Simulation summary

Within r2SCAN, trigonal HfTaN [P3m1] is found to have a modulus of rigidity of 137 GPa, a modulus of elasticity in tension of 346 GPa, a Poisson ratio (ν) of 0.26, a density ρ of 14.5 g/cm3, a bulk modulus B of 245 GPa and a universal anisotropic index of 0.55.

Within r2SCAN+U, tetragonal CaV$_4$O$_9$ [P4/n] is found to have a modulus of rigidity of 46.7 GPa, a modulus of elasticity in tension of 113 GPa, a Poisson ratio (ν) of 0.21, a density ρ of 3.73 g/cm3, a bulk modulus B of 50.7 GPa and a universal anisotropic index of 2.0.

orthorhombic MoPt [Pmma] was studied in r2SCAN, where its modulus of rigidity equals 150 GPa, its modulus of elasticity in tension equals 385 GPa, its Poisson ratio (ν) equals 0.28, its density ρ equals 16 g/cm3, its bulk modulus B equals 296 GPa and its universal anisotropic index equals 0.21. Measurements on MoPt (phase not stated) find a density of 15.7 g/cm³ (approximate).

Within r2SCAN, hexagonal LaAg$_2$Al$_3$ [P6/mmm] is found to have a modulus of rigidity of 52.2 GPa, a modulus of elasticity in tension of 131 GPa, a Poisson ratio (ν) of 0.26, a density ρ of 6.07 g/cm3, a bulk modulus B of 89.7 GPa and a universal anisotropic index of 0.06.

monoclinic ordered ZnSiSb$_{0.5}$As$_{1.5}$ [C2] was studied in r2SCAN, where its modulus of rigidity equals 44.3 GPa, its modulus of elasticity in tension equals 110 GPa, its Poisson ratio (ν) equals 0.24, its density ρ equals 4.84 g/cm3, its bulk modulus B equals 70.8 GPa and its universal anisotropic index equals 0.49.

Within r2SCAN, CaZr2Zn9 [R-3m] is found to have a modulus of rigidity of 54.7 GPa, a modulus of elasticity in tension of 137 GPa, a Poisson ratio (ν) of 0.25, a density ρ of 6.72 g/cm3, a bulk modulus B of 92.8 GPa and a universal anisotropic index of 0.01.

ZnMnSnO4 [Imma] was studied in r2SCAN+U, where its modulus of rigidity equals 62.6 GPa, its modulus of elasticity in tension equals 165 GPa, its Poisson ratio (ν) equals 0.32, its density ρ equals 5.96 g/cm3, its bulk modulus B equals 150 GPa and its universal anisotropic index equals 0.46.

hexagonal Hf$_3$Ni$_4$Si$_2$ [P$\bar{6}$2m] was studied in r2SCAN, where its modulus of rigidity equals 73.1 GPa, its modulus of elasticity in tension equals 193 GPa, its Poisson ratio (ν) equals 0.32, its density ρ equals 10.6 g/cm3, its bulk modulus B equals 180 GPa and its universal anisotropic index equals 1.9.